Hf1 Ta3 V8 (space group P3m1, trigonal)
functional: PBEsol
density of states within about 0.4 eV of the Fermi level: 1.153 states/eV per atom

Ta2GaC MAX phase (space group P63/mmc), Al substituting for Ta, 1 in 16
functional: PBEsol
density of states within about 0.4 eV of the Fermi level: 0.341 states/eV per atom

Mn1 Rh3 Ti4 (space group P4/mmm, tetragonal), Ir substituting for Rh (next to 1 Mn, 5 Rh and 8 Ti), 1 in 12
functional: rev-vdW-DF2
remark: doubtful: the cells may differ in a second way, such as a distortion that only some of them made, so their differences needn't come from the stated change
density of states within about 0.4 eV of the Fermi level: 0.803 states/eV per atom

CoNiZnGe (space group F-43m), neutral Ge-on-Ni antisite, 32-atom cell
functional: PBEsol
density of states within about 0.4 eV of the Fermi level: 0.676 states/eV per atom
net spin moment of the cell: 0.000 μB
largest spin moment on one atom: 0.000 μB